Task: estimate the GW (G₀W₀@PBE) result for Sn2PtS6 in #148.
Answer: theoretical band gap Eg 2.51 eV

Q: What does HSE06 give for ScRhAs in #189?
A: The theoretical band gap Eg is 0.00 eV.

Q: What does HSEsol give for Zr4Ag3AuZn8 in #44?
A: The theoretical band gap Eg is 0.00 eV.

Task: estimate the HISS result for a (010) slab of ScSeS in #2 (film 9.6 angstroms in thickness).
Answer: theoretical band gap Eg 2.89 eV

Task: estimate the GAM result for a (11-20) slab of SrIrNiZn in #160 (film 8.4 angstroms in thickness).
Answer: theoretical band gap Eg 0.00 eV

Q: What does r2SCAN50 give for La3In3Sc2O12 in #146?
A: The theoretical band gap Eg is 7.08 eV.

Q: What does HSEsol give for a (100) slab of RbLiCl2 in #63 (film 4.1 angstroms in thickness)?
A: The theoretical band gap Eg is 5.97 eV.

Q: What does HSE06 give for a (10-10) film of CdO (about 13 Å thick, with Se for the outermost O)?
A: The theoretical band gap Eg is 0.00 eV.

Q: What does PBEsol+SOC give for Li2IrI2Br4 in #12?
A: The theoretical band gap Eg is 0.00 eV.

Task: estimate the HSE06 result for a (001) film of Na2TiO3 (about 8 Å thick, with K for the outermost Na).
Answer: theoretical band gap Eg 4.36 eV

Q: What does AM05 give for a (010) slab of TiGeN2O in #9 (film 12.0 angstroms in thickness)?
A: The theoretical band gap Eg is 1.96 eV.

Task: estimate the HISS result for Y2ZrZn3 in #164.
Answer: theoretical band gap Eg 0.00 eV